SiO2(101) (α-cristobalite, 4.9 single silanols/nm²), reaction O-H* + Si2Cl6 + NMe3 → O-Si(SiCl3)Cl2* + NMe3·HCl (first ligand exchange; SiCl3 = trichlorosilyl), simulation cell of area 1.63 nm²
functional: r2SCAN+rVV10
remark: this method missed its lab check on barriers; a higher saddle may lie on the way; other bonds change too; the relay never takes the proton
activation energy barrier relative to an intermediate state: 1.31 eV
TS energy relative to isolated reactants: -0.94 eV
Ea,rev (from adsorbed products): 1.79 eV
overall energy barrier including desorption (largest rise from any state to a subsequent one): 1.41 eV